LDA gives rutile TiO2 with 2 Ga for Ti and 1 O vacancy in 8 formula units (lowest arrangement found, (101) film clamped to the lattice of MoO2, space group P1, the ideal rutile cell's axes) (remark: not checked against measurements; for one orientation of the dopants; the film keeps a shear from its dopants' order; undoped rutile TiO2 comes out much too soft; includes local shifts around the defects) an ionic polarization calculated from formal charges of 13.8 μC/cm².
r2SCAN+rVV10 predicts that a coherent rutile TiO2/HfO2 multilayer with periodic (101) stacking (alternating 1 and 3 cation planes, zero stress, space group Pc, ideal rutile axes) (remark: not checked against measurements; the cell is polar, so this may be a frozen ferroelectric's response; undoped rutile TiO2 comes out much too soft) has an ionic polarization calculated from formal charges of 8.2 μC/cm².
r2SCAN+rVV10 gives Ca-substituted BaZrO3 perovskite (1 Ca replacing Zr, 1 O vacancy, 8-f.u. cell) (most stable configuration found, stress-free, Pm symmetry, pseudocubic setting (a ≤ b ≤ c)) (remark: not checked against measurements; the cell is polar, so this may be a frozen ferroelectric's response; includes local shifts around the defects) an ionic polarization calculated from formal charges of 1.8 μC/cm².